Computed values

## O vacancy near the interface of amorphous Al$_2$O$_3$ on the (001) surface of bixbyite In$_2$O$_3$, 5.2 Å into the amorphous Al2O3 from interface 1
HSE06 results
remark: one site in one model; one charge is only metastable; the defect moves or rebonds away from this site; this method missed its lab check
transition level above valence band of bixbyite In2O3 (+1/0): 4.15 eV